At the r2SCAN with spin–orbit coupling level, electrons in Zn(AsF6)F (Imma) shows a Seebeck coefficient at 600 K and a carrier concentration of 1e+18 cm⁻³ of -540 μV K⁻¹, a Seebeck coefficient at 600 K and a carrier concentration of 1e+19 cm⁻³ of -344 μV K⁻¹, a Seebeck coefficient at 600 K and a carrier concentration of 1e+20 cm⁻³ of -160 μV K⁻¹ and a Seebeck coefficient at 600 K and a carrier concentration of 1e+21 cm⁻³ of -46 μV K⁻¹.
At the HSE06 with spin–orbit coupling level, conduction-band electrons in Al6C3N2 (R-3m) shows a Seebeck coefficient at 600 K and a carrier concentration of 1e+18 cm⁻³ of -278 μV K⁻¹, a Seebeck coefficient at 600 K and a carrier concentration of 1e+19 cm⁻³ of -346 μV K⁻¹, a Seebeck coefficient at 600 K and a carrier concentration of 1e+20 cm⁻³ of -208 μV K⁻¹ and a Seebeck coefficient at 600 K and a carrier concentration of 1e+21 cm⁻³ of -42 μV K⁻¹.
According to HSE06 with spin–orbit coupling, p-type transport in TaCl4 (C2/m) (remark: The holes are so heavy that they may hop rather than move in bands, which the calculation assumes) has a Seebeck coefficient at 600 K and a carrier concentration of 1e+18 cm⁻³ of 776 μV K⁻¹, a Seebeck coefficient at 600 K and a carrier concentration of 1e+19 cm⁻³ of 577 μV K⁻¹, a Seebeck coefficient at 600 K and a carrier concentration of 1e+20 cm⁻³ of 378 μV K⁻¹ and a Seebeck coefficient at 600 K and a carrier concentration of 1e+21 cm⁻³ of 169 μV K⁻¹.
At the HSE06 with spin–orbit coupling level, conduction-band electrons in BaLaAlO4 (P2_12_12_1) shows a Seebeck coefficient at 600 K and a carrier concentration of 1e+18 cm⁻³ of -709 μV K⁻¹, a Seebeck coefficient at 600 K and a carrier concentration of 1e+19 cm⁻³ of -511 μV K⁻¹, a Seebeck coefficient at 600 K and a carrier concentration of 1e+20 cm⁻³ of -314 μV K⁻¹ and a Seebeck coefficient at 600 K and a carrier concentration of 1e+21 cm⁻³ of -135 μV K⁻¹.
According to r2SCAN with spin–orbit coupling, p-type transport in Sr2NI (R-3m) (remark: The holes are so heavy that they may hop rather than move in bands, which the calculation assumes) has a Seebeck coefficient at 600 K and a carrier concentration of 1e+18 cm⁻³ of 906 μV K⁻¹, a Seebeck coefficient at 600 K and a carrier concentration of 1e+19 cm⁻³ of 708 μV K⁻¹, a Seebeck coefficient at 600 K and a carrier concentration of 1e+20 cm⁻³ of 509 μV K⁻¹ and a Seebeck coefficient at 600 K and a carrier concentration of 1e+21 cm⁻³ of 311 μV K⁻¹.
According to HSE06 with spin–orbit coupling, p-type transport in BaAu2SnSe3S (P1) has a Seebeck coefficient at 600 K and a carrier concentration of 1e+18 cm⁻³ of 509 μV K⁻¹, a Seebeck coefficient at 600 K and a carrier concentration of 1e+19 cm⁻³ of 312 μV K⁻¹ and a Seebeck coefficient at 600 K and a carrier concentration of 1e+20 cm⁻³ of 133 μV K⁻¹.
At the HSE06 with spin–orbit coupling level, electrons in Cd4Te3Se (Pmm2) shows a Seebeck coefficient at 600 K and a carrier concentration of 1e+18 cm⁻³ of -295 μV K⁻¹ and a Seebeck coefficient at 600 K and a carrier concentration of 1e+19 cm⁻³ of -126 μV K⁻¹.
At the HSE06 with spin–orbit coupling level, electrons in Cs2PdI2Br4 (I4/mmm) shows a Seebeck coefficient at 600 K and a carrier concentration of 1e+18 cm⁻³ of -555 μV K⁻¹, a Seebeck coefficient at 600 K and a carrier concentration of 1e+19 cm⁻³ of -360 μV K⁻¹, a Seebeck coefficient at 600 K and a carrier concentration of 1e+20 cm⁻³ of -184 μV K⁻¹ and a Seebeck coefficient at 600 K and a carrier concentration of 1e+21 cm⁻³ of -49 μV K⁻¹.